Within ωB97X-D3(BJ), the gas-phase abstraction Mo((CH3)3CN)2Cl2 + SiH3 → Mo((CH3)3CN)2Cl + SiH3Cl is found to have a Hirshfeld charge of Mo in the first product of 0.64 e, a Si-Cl distance (new bond, second product) of 2.05 angstrom, a MBO of the newly formed Si–Cl bond in product 2 of 1.13 and a Hirshfeld (stockholder) charge on the second product's Si atom of 0.34 e.